We ran DFT (r2SCAN) on AuCu2Ag in P4/mmm (remark: doubtful: the cell and its end members may not have kept one structure) and found that its excess enthalpy over a mechanical mixture of Pm-3m AuCu3 and Pm-3m AuAg3 is 59.48 meV per atom.